With r²SCAN, we obtain for the (10-2) face of monoclinic Bi1 Ca8 O38 Ta11 (space group P2, No. 3) a surface energy of 1.02 J/m². With r²SCAN, we obtain for the (001) surface of NaGaCl4 (space group P212121) a surface energy of 0.06 J/m². Calculations on the (10-13) face of hexagonal Ge1 Ni2 Sr1 (space group P63/mmc, No. 194) (without spin polarization) with PBEsol yield a surface energy of 1.22 J/m². With r²SCAN, we obtain for the (100) face of tetragonal Ge1 Mg1 Na2 O4 (space group I-4, No. 82) (remark: perhaps lowered by a distortion) a surface energy of 1.09 J/m². Calculations on the (110) face of cubic Cu6 In1 O8 (space group Fm-3m, No. 225) with r²SCAN yield a surface energy of 0.95 J/m². Calculations on the (10-11) surface of Y7InCr8Te8O48 (space group P-1) with r2SCAN+U (remark: may be polar) yield a surface energy of 1.33 J/m². With r2SCAN+rVV10, we obtain for the (21-30) face of hexagonal Al1 C1 O1 Sc1 (space group P63mc, No. 186) a surface energy of 2.19 J/m². With r2SCAN+U+rVV10, we obtain for the (001) face of tetragonal Ca1 Cu1 F4 (space group I4/mcm, No. 140) a surface energy of 0.85 J/m². With r2SCAN+rVV10, we obtain for the (20-1) face of thortveitite-type indium disilicate a surface energy of 1.41 J/m². Calculations on the (01-15) surface of U2GaAl3 (space group R-3m) with r²SCAN yield a surface energy of 1.35 J/m². With r²SCAN, we obtain for the (110) face of monoclinic Ca8 Nb1 O38 Ta11 (space group P2, No. 3) a surface energy of 1.01 J/m². Calculations on the (010) face of trigonal Cr1 Hf5 O36 Sr24 (space group P-3, No. 147) with r²SCAN yield a surface energy of 1.05 J/m². Calculations on the (210) face of monoclinic Ge4 Ir1 Ni3 (space group Pm, No. 6) (without spin polarization) with r²SCAN yield a surface energy of 1.54 J/m². With r²SCAN, we obtain for the (20-1) surface of Cu3Sn4 (space group C2/m) a surface energy of 0.56 J/m². With r²SCAN, we obtain for the (102) face of tetragonal Ca2 Ge2 O7 Zn1 (space group P-421m, No. 113) a surface energy of 0.95 J/m². Calculations on the (100) face of cubic As8 Ga7 In1 (space group F-43m, No. 216) with r²SCAN yield a surface energy of 0.89 J/m². With r²SCAN, we obtain for the (110) face of tetragonal Cu1 Ni4 Zn3 (space group I4/mmm, No. 139) (without spin polarization) a surface energy of 1.93 J/m². Calculations on the (001) surface of Ti3SnO8 (space group P2/m) with r²SCAN yield a surface energy of 1.00 J/m². Calculations on the (301) face of tetragonal Ta8 W1 (space group I4/mmm, No. 139) with PBEsol yield a surface energy of 2.70 J/m². With r²SCAN, we obtain for the (121) face of orthorhombic Cu4 La3 Sn4 (space group Immm, No. 71) a surface energy of 0.89 J/m². Calculations on the (310) face of monoclinic Ag2 Cd1 S2 Si1 Te2 (space group C2, No. 5) with r2SCAN+rVV10 yield a surface energy of 0.44 J/m². Calculations on the (011) face of monoclinic F5 O2 Sb3 (space group P2/c, No. 13) with r2SCAN+rVV10 yield a surface energy of 0.28 J/m². Calculations on the (101) face of tetragonal Cl40 Hg1 Tl24 Zn7 (space group I-4m2, No. 119) with r²SCAN yield a surface energy of 0.17 J/m². With r²SCAN, we obtain for the (10-12) face of C14 Laves phase MgZn2 a surface energy of 1.01 J/m². With r²SCAN, we obtain for the (011) face of orthorhombic Ca1 Mg1 P2 Sr1 (space group Cmc21, No. 36) a surface energy of 0.88 J/m². With r²SCAN, we obtain for the (323) face of triclinic In7 P8 S8 Sc1 Zn8 (space group P1, No. 1) a surface energy of 0.57 J/m². Calculations on the (021) face of monoclinic K2 Pb2 Te3 (space group C2/c, No. 15) with r2SCAN+rVV10 yield a surface energy of 0.27 J/m². With r²SCAN, we obtain for the (1-10) face of triclinic Bi15 Pd1 S48 Sc16 (space group P1, No. 1) a surface energy of 0.37 J/m². Calculations on the (100) face of orthorhombic perovskite strontium zirconate (space group Pnma, No. 62) with PBEsol yield a surface energy of 1.24 J/m². With r2SCAN+rVV10, we obtain for the (001) surface of RbGd2AgS4 (space group Cmcm) a surface energy of 0.66 J/m². With r²SCAN, we obtain for the (102) surface of Mg2CdZnS4 (space group I-42m) a surface energy of 0.59 J/m². Calculations on the (0001) face of hexagonal Al5 La9 S21 (space group P63, No. 173) with r²SCAN yield a surface energy of 0.70 J/m².